First-principles data

Compound & System & Functional & Remark & Quadrupole coupling C_Q of ⁷¹Ga [MHz] \\
\hline
a-InGaZnO$_{4}$ & Ga atom (bonded to 5 O; 2.92 Å from the defect) at interstitial H (charge -1; as a hydroxyl; nearest metals Ga at 2.4 Å, Zn at 2.7 Å, In at 2.7 Å, Ga at 2.9 Å and Ga at 3.0 Å) & HSE06 on r2SCAN geometries & such values missed their lab check; a learned potential made the glass; metals trap two of the electrons, and in HSE06 such forms are almost never as stable as charge +1; includes a lasting rearrangement of the glass & 14.6 \\